Calculated properties

non-crystalline SiO2 carrying 4.1 OH per nm² of surface, C atom (in C7H20NSi, which has no bond to the surface; bonded to 3 H and C; one of 2 alike) of reacted SiMe3(NEt2) (turned into C7H20NSi (with H from the slab, with no bond to the surface)), surface concentration Γ = 0.69 nm⁻² by HSE06 ΔSCF on r2SCAN+rVV10 geometries (remark: not checked against measurements; one small patch, and a learned potential made the glass; the surface is metastable, as it has a lower form; other products may be lower) => core-level C 1s binding-energy shift (relative to C bonded to 3 H and C in gaseous SiMe3(NEt2)) 0.85 eV
bare Ru(0001) slab, bis(ethylcyclopentadienyl)ruthenium adsorbed on a full inhibitor layer of pivalic acid (bound by tBuCOOH → C5H9O2* + ½ H2; 3.8 per nm²), surface cell area 1.57 nm² by r2SCAN+rVV10 (remark: not checked against measurements) => adsorption energy for molecular (undissociated) adsorption, negative if favorable -0.67 eV